activated complex through which Pt(CH2CHCH2)2 and Si2H6 exchange ligands in the gas phase to form PtH(CH2CHCH2) and CH2CHCH2SiH2SiH3, spin multiplicity 1, reaction step 2/2 by ωB97X-D3(BJ) => scissile Pt–C bond distance 2.22 angstrom, MBO(Pt–C) for the bond broken during the reaction 0.39, scissile Si–H bond distance 2.83 angstrom, MBO(Si–H) for the bond broken during the reaction 0.02, r(Pt–H) for the bond made in the reaction 1.59 angstrom, Mayer bond order for the platinum–hydrogen bond established in the course of the reaction 0.89
gas-phase insertion reaction of SiHCl with Pt(CH3)2(CO)2 giving Pt(SiHClCH3)(CH3)(CO)2 by ωB97X-D3(BJ) => distance between the Pt and C atoms of the reacting bond in the first reactant 2.09 angstrom, Mayer's bond order for the reacting platinum-carbon bond in the first-listed reactant 0.88, q(Pt) (Hirshfeld, reactant 1) 0.27 e